Computed values

AgRhF6 in P-1 by DFT-r2SCAN => energy separation between the spin-up and spin-down valence band maxima 0.32 eV, spin splitting between the conduction band edges 2.11 eV
NiTi3V2(PO4)6 in R3 by r2SCAN+U => energy separation between the spin-up and spin-down valence band maxima 1.85 eV, spin splitting between the conduction band edges 0.13 eV
Am1 Cl8 Ga2 in P2/c by r2SCAN+rVV10 => energy separation between the spin-up and spin-down valence band maxima 3.88 eV, spin splitting between the conduction band edges 0.16 eV
Fe1 K4 P2 S8 in P-1 by r2SCAN+rVV10 => energy separation between the spin-up and spin-down valence band maxima 0.66 eV, spin splitting between the conduction band edges 0.54 eV
Br10 Ir1 Tb6 in P-1 by r2SCAN+rVV10 => energy separation between the spin-up and spin-down valence band maxima 0.07 eV, spin splitting between the conduction band edges 0.83 eV
Cu2 Fe3 O24 P6 Sn1 in P1 by r2SCAN+U => energy separation between the spin-up and spin-down valence band maxima 0.01 eV, spin splitting between the conduction band edges 1.99 eV
BaMnF6 in R-3 by r2SCAN+U => energy separation between the spin-up and spin-down valence band maxima 0.27 eV, spin splitting between the conduction band edges 0.67 eV
C₁₄H₁₂CuN₄O₄ in C2/c by r2SCAN+rVV10 => energy separation between the spin-up and spin-down valence band maxima 0.61 eV, spin splitting between the conduction band edges 0.71 eV
O7 P2 U1 in P1 by r2SCAN+U => energy separation between the spin-up and spin-down valence band maxima 2.17 eV, spin splitting between the conduction band edges 0.83 eV
Cr3 Cs1 S5 in C2/m by DFT-r2SCAN => energy separation between the spin-up and spin-down valence band maxima 0.23 eV, spin splitting between the conduction band edges 0.06 eV
Na4 Np3 Se8 Y1 in R-3m by r2SCAN+rVV10 => energy separation between the spin-up and spin-down valence band maxima 1.69 eV, spin splitting between the conduction band edges 0.42 eV
KGdTe2O8 in Cmcm by DFT-r2SCAN => energy separation between the spin-up and spin-down valence band maxima 0.04 eV, spin splitting between the conduction band edges 0.08 eV
C₈H₂₄Cl₆N₂Re in Fm-3m by r2SCAN+rVV10 => energy separation between the spin-up and spin-down valence band maxima 1.20 eV, spin splitting between the conduction band edges 1.24 eV
O4 Ti1 V1 in Pm by r2SCAN+U => energy separation between the spin-up and spin-down valence band maxima 1.54 eV, spin splitting between the conduction band edges 0.41 eV
C₂₈H₂₀CoN₈O₁₂ in C2 by r2SCAN+rVV10 => energy separation between the spin-up and spin-down valence band maxima 0.55 eV, spin splitting between the conduction band edges 0.01 eV
Cd1 S4 Tl2 U1 in P2/m by r2SCAN+rVV10 => energy separation between the spin-up and spin-down valence band maxima 0.99 eV, spin splitting between the conduction band edges 0.43 eV
Na2CaCoF6 in P21/c by r2SCAN+U => energy separation between the spin-up and spin-down valence band maxima 0.85 eV, spin splitting between the conduction band edges 0.58 eV
Bi3 Cl4 Eu1 O4 in Pmm2 by r2SCAN+rVV10 => energy separation between the spin-up and spin-down valence band maxima 0.09 eV, spin splitting between the conduction band edges 2.99 eV
Na2TlNpBr6 in R3 by r2SCAN+U => energy separation between the spin-up and spin-down valence band maxima 0.88 eV, spin splitting between the conduction band edges 0.74 eV
Ca1 Cl6 K1 Ti1 in C2/c by r2SCAN+U+rVV10 => energy separation between the spin-up and spin-down valence band maxima 1.82 eV, spin splitting between the conduction band edges 0.64 eV
F8 Ni3 Rb2 in C2/m by r2SCAN+U => energy separation between the spin-up and spin-down valence band maxima 0.01 eV, spin splitting between the conduction band edges 0.21 eV
Am6 O12 Te1 in R-3 by DFT-r2SCAN => energy separation between the spin-up and spin-down valence band maxima 3.00 eV, spin splitting between the conduction band edges 0.74 eV
Cl7 K3 V1 in Cm by r2SCAN+U+rVV10 => energy separation between the spin-up and spin-down valence band maxima 0.17 eV, spin splitting between the conduction band edges 0.87 eV
Ba1 N7 Si4 Yb1 in P6₃mc by DFT-r2SCAN => energy separation between the spin-up and spin-down valence band maxima 0.03 eV, spin splitting between the conduction band edges 3.12 eV
Fr2KMo3F12 in R-3m by r2SCAN+U => energy separation between the spin-up and spin-down valence band maxima 0.32 eV, spin splitting between the conduction band edges 0.12 eV
Br6 Li1 Na1 Pa1 in P-31c by r2SCAN+rVV10 => energy separation between the spin-up and spin-down valence band maxima 2.30 eV, spin splitting between the conduction band edges 0.37 eV
RbEuSb in P4/nmm by r2SCAN+rVV10 => energy separation between the spin-up and spin-down valence band maxima 1.08 eV, spin splitting between the conduction band edges 0.41 eV
Cu1 H12 N4 O8 Re2 in P-1 by r2SCAN+U+rVV10 => energy separation between the spin-up and spin-down valence band maxima 0.99 eV, spin splitting between the conduction band edges 0.52 eV
Na2TaCl6 in P21/c by r2SCAN+rVV10 => energy separation between the spin-up and spin-down valence band maxima 3.12 eV, spin splitting between the conduction band edges 0.39 eV
CaMnF4 in C2/c by r2SCAN+U => energy separation between the spin-up and spin-down valence band maxima 2.66 eV, spin splitting between the conduction band edges 0.70 eV
Br1 Cl2 Cr1 in C2/m by r2SCAN+U+rVV10 => energy separation between the spin-up and spin-down valence band maxima 0.50 eV, spin splitting between the conduction band edges 1.08 eV
Co1 F6 Pd1 in R-3 by r2SCAN+U => energy separation between the spin-up and spin-down valence band maxima 0.62 eV, spin splitting between the conduction band edges 0.03 eV